DFT results

When ordered In0.5Al0.5As0.125P0.625Sb0.25 (space group P1) is calculated with mTASK, the hole mass (harmonic mean over directions) is 0.256 m_e.
We ran DFT-r2SCAN on a Ni-for-Cu substitution (Ni_{Cu}) in CuAs3O8 (space group C2/m) (1 in 4) and found that its computed widest gap near the Fermi level is 0.309 eV and its computed gap between filled and empty levels is 0.309 eV.
When W6Ag (space group R-3) is calculated with HISS, the density of states within about 0.2 eV of the Fermi level is 0.318 states/eV per atom.
When a (001) slab of ordered LaHf0.5Zr0.5Pt (space group Ibam) (7.0 Å film) is calculated with HISS (remark: doubtful: it includes the strain energy of another functional's geometry), the surface energy is 1.5 J/m².
We ran MS-B86bl on a (110) slab of NbIr4Al5 (space group P4/mmm) (8.4 Å film) (remark: doubtful: it includes the strain energy of another functional's geometry) and found that its surface energy is 2.2 J/m².
We ran rev-vdW-DF2 on a neutral In vacancy (site 2 of 4) in In4N3As (space group P3m1) (32-atom cell, from the pure elements) (remark: doubtful) and found that its defect formation energy is 3.2 eV.
When Tl substituting for Zn in InGaZnO4 (space group R3m) (1 in 4) is calculated with AM05 (remark: doubtful: it includes the strain energy of another functional's geometry), the substitution energy is 2.6 eV.
When a (100) slab of HfV2P (space group Cmcm) (6.7 Å film) is calculated with HISS (remark: doubtful: it includes the strain energy of another functional's geometry), the surface energy is 2.8 J/m².
When PbO2 (plumbic oxide) (space group I4/m) is calculated with DFT-r2SCAN, the computed smallest direct gap is 0.818 eV.
When a neutral Nb-on-Ti antisite in Ti2NbAl9 (space group I4/mmm) (48-atom cell) is calculated with DFT-r2SCAN, the density of states within about 0.4 eV of the Fermi level is 0.314 states/eV per atom.
When a Hg-for-In substitution (Hg_{In}) (4-fold site) in MgLa2Zn4In3 (space group C222) (1 in 9) is calculated with r2SCAN+SOC (remark: doubtful: it includes the strain energy of another functional's geometry), the substitution energy is 0.3 eV.
When BaZnSi (space group P63/mmc) is calculated with DFT-PBEsol, the density of states within about 0.4 eV of the Fermi level is 0.437 states/eV per atom.